When SbAsTe3 (C2/m) is calculated with MS0, the calculated energy gap is 0.21 eV.

Experiment gives Si0.5Ge0.5 (alloy, amorphous) an optical gap of 1.45 eV (film, hydrogenated a-Si,Ge:H, about 50 at.% Ge, glow discharge, Tauc plot). When SiGe (P-4m2) (+0.5% biaxial strain in the (100) plane) is calculated with r2SCAN-L, the calculated energy gap is 0.60 eV.

When intermetallic TaTiCo6 (I4mm, #107) is calculated with PBEsol+SOC, the calculated energy gap is 0.00 eV.

When the iridium germanide IrGe4 (P3121, #152) (-3% biaxial strain in the (0001) plane) is calculated with HSE06, the calculated energy gap is 0.00 eV.

We ran HISS on stannous fluoride (P4/nmm, #129) (on the lattice of PbF2) and found that its calculated energy gap is 4.65 eV.

We ran HSE06 on CaZrSe3 (Pnma) (on the lattice of SrZrSe3) and found that its calculated energy gap is 1.25 eV.

When the cobalt palladium platinum sulfide CoPd2PtS6 (R-3, #148) is calculated with HSE06, the calculated energy gap is 0.00 eV.

We ran PBEsol on ZnSbP (R3m, #160) and found that its calculated energy gap is 0.00 eV.

When Hf2Te3SCl4 (Cm, #8) is calculated with HSEsol, the calculated energy gap is 1.39 eV.

We ran r2SCAN on Sn3SiC (Ima2, #46) and found that its calculated energy gap is 0.00 eV.

When thallium fluoride (P63/mmc, #194) is calculated with HSE06, the calculated energy gap is 3.79 eV.

When Bi4As2S3 (P-3m1) is calculated with MS2, the calculated energy gap is 0.54 eV.

When the palladium cobalt platinum germanide PdCo2PtGe2 (Amm2, #38) (at 1.5 GPa) is calculated with HSE12s, the calculated energy gap is 0.00 eV.

When LiS (F-43m) is calculated with r2SCAN, the calculated energy gap is 0.00 eV.

In the lab, unstrained HfB2 (P6/mmm) shows a band gap of 0 eV (a metal, no gap). We ran HSE06 on AlB2-type HfB2 (P6/mmm) (+1% uniaxial strain along [1-100]) and found that its calculated energy gap is 0.00 eV.

We ran r2SCANh on stannite-type silver zinc tin sulfide and found that its calculated energy gap is 1.28 eV.

When La6CuAuAl6Si4 (P-62m, #189) is calculated with optPBE-vdW, the calculated energy gap is 0.00 eV.

When ikunolite (Bi4S3) is calculated with r2SCAN+rVV10, the calculated energy gap is 0.00 eV.

We ran HSE06 on the tin sulfide Sn5S6 (C2/m, #12) and found that its calculated energy gap is 0.00 eV.

When the magnesium lead tin selenide MgPbSn2Se4 (P2/m, #10) is calculated with PBEsol, the calculated energy gap is 0.00 eV.

When TaSnSi4CGe5 (R3, #146) is calculated with mTASK, the calculated energy gap is 0.00 eV.

We ran DD-r2SCANH on C6H4Br2O2Se (Pc, #7) (at 1.5 GPa) and found that its calculated energy gap is 5.06 eV.

We ran r2SCAN+rVV10 on PtTaF6 (Fm-3m) and found that its calculated energy gap is 0.00 eV.

We ran PBEsol on the strontium iridium germanide SrIrGe3 (I4mm, #107) and found that its calculated energy gap is 0.00 eV.

We ran RS-DDH on Mg3HgTeSe3 (R3m, #160) and found that its calculated energy gap is 2.08 eV.

Experiment gives unstrained WO3 (P21/c) a band gap of 2.7 eV. We ran PBEsol0 on orthorhombic tungsten trioxide (Pbcn, #60) (+1.2% uniaxial strain along [001]) and found that its calculated energy gap is 3.42 eV.

We ran HSE06+D3 on SnPt2S3Se3 (P3m1, #156) (-2.4% biaxial strain in the (0001) plane, other dimensions held) and found that its calculated energy gap is 1.27 eV.

When the scandium silicide Sc8Si (I4/mmm, #139) is calculated with HSE12 (remark: doubtful: it relaxed to a cell whose proportions differ from the given one's by over 8%), the calculated energy gap is 0.00 eV.

When Fr3Rb2AgSbP (R3m, #160) (on the lattice of Fr3K2AgSbP) is calculated with r2SCAN, the calculated energy gap is 1.15 eV.

When tantalum pentafluoride (P4/n, #85) is calculated with optB88-vdW, the calculated energy gap is 5.14 eV.

When TlMnF3 (Pm-3m) is calculated with HSE06, the calculated energy gap is 4.32 eV.

When Hg3Zn2STe4 (R3m, #160) is calculated with HSE06, the calculated energy gap is 0.27 eV.